Calculated properties

Bi2TeO6(110) with a SrAl4O7(100) overlayer; r²SCAN+rVV10 with HSE06 band edges; barrier height for holes going from SrAl4O7 to Bi2TeO6 -0.02 eV; barrier height for electrons going from Bi2TeO6 to SrAl4O7 2.61 eV
TiAl(101)/CaF2(111) (fluorite structure); r²SCAN+rVV10 with HSE06 band edges; electron injection barrier 2.74 eV
In0.375Ga0.625P0.5Sb0.5/InAs heterojunction (substrate: InAs0.5625P0.4375(001)); HSE06+SOC; barrier height for electrons going from In0.375Ga0.625P0.5Sb0.5 to InAs -0.680 eV; barrier height for holes going from In0.375Ga0.625P0.5Sb0.5 to InAs 0.229 eV; computed band gap E_g of In0.375Ga0.625P0.5Sb0.5 0.764 eV; computed band gap E_g of InAs 0.314 eV
Mo5Si3/Si(111), with segregated In; r²SCAN with HSE06 band edges (remark: this method failed its lab check); electron injection barrier 0.58 eV; hole injection barrier 0.54 eV